Simulation summary

In5P3S3 (Pmm2) / PBEsol (remark: doubtful) / mean electronic relative permittivity: 8.350 / long-wavelength refractive index (mean over directions): 2.890
ZnAl₂SeS₃ (Cm) / r2SCAN+D3(BJ) / mean electronic relative permittivity: 5.008 / long-wavelength refractive index (mean over directions): 2.238
Al₂GeSe (I4̄2d) / EV93 / mean electronic relative permittivity: 9.577 / long-wavelength refractive index (mean over directions): 3.095
Na₂YAgI₂Br₄ (P1) / PBEsol / mean electronic relative permittivity: 3.812 / long-wavelength refractive index (mean over directions): 1.952
Ba4Mg2Sb3As (Cm) / r2SCAN+D4 (remark: doubtful) / mean electronic relative permittivity: 8.541 / long-wavelength refractive index (mean over directions): 2.923
Pb₄HgSTe₄ (R3m) / PBEsol (remark: doubtful) / mean electronic relative permittivity: 10.32 / long-wavelength refractive index (mean over directions): 3.212
TlScF₆ (R3̄), +3.6% uniaxial deformation along [0001] / r2SCAN / mean electronic relative permittivity: 2.480 / long-wavelength refractive index (mean over directions): 1.575
CdHgS₂ (C2), biaxial ε_∥ = +1.2%, (010) plane / PBEsol (remark: doubtful) / mean electronic relative permittivity: 9.454 / long-wavelength refractive index (mean over directions): 3.075
Mg2HgZnTe4 (P-4m2) / PBEsol (remark: doubtful) / mean electronic relative permittivity: 8.168 / mean lattice thermal conductivity at 300 K: 1.811 W/(m K) / lattice thermal conductivity across the c axis at 300 K: 2.234 W/(m K) / lattice thermal conductivity along the c axis at 300 K: 0.963 W/(m K) / mean lattice thermal conductivity at 300 K with a single isotope of each element: 1.844 W/(m K) / long-wavelength refractive index (mean over directions): 2.858
CaPb₂F₆ (Immm) / N12 / mean electronic relative permittivity: 2.843 / long-wavelength refractive index (mean over directions): 1.686
Ac2NOCl (I-4m2) / r2SCAN / mean electronic relative permittivity: 4.626 / long-wavelength refractive index (mean over directions): 2.151
RbKP2F8 (C2) / r2SCAN+D3(BJ) / mean electronic relative permittivity: 2.045 / long-wavelength refractive index (mean over directions): 1.430
CsRbK₄Te₂H₂ (I4/mmm), -1.5% uniaxial deformation along [110] / AK13 / mean electronic relative permittivity: 3.036 / long-wavelength refractive index (mean over directions): 1.742
Na₃H₂F (P3̄m1) / PBEsol+D3(BJ) / mean electronic relative permittivity: 2.703 / long-wavelength refractive index (mean over directions): 1.644 / birefringence (extraordinary less ordinary index): -0.055
ZrTaO₄F (P222₁) / PBEsol / mean electronic relative permittivity: 4.499 / long-wavelength refractive index (mean over directions): 2.121
BeCdZn₃Se₅ (Imm2) / PBEsol (remark: doubtful) / mean electronic relative permittivity: 7.268 / long-wavelength refractive index (mean over directions): 2.696